[GGA-PBEsol] manganese indium phosphide Mn2InP3 (P-6m2), at 9 GPa: DOS within ~0.2 eV of EF = 0.791 states/eV per atom
[RPBE+D3] Sb3GaSe4Te2, sheet, +6% biaxial strain in its plane (remark: doubtful): E_vac − E_CBM = 4.31 eV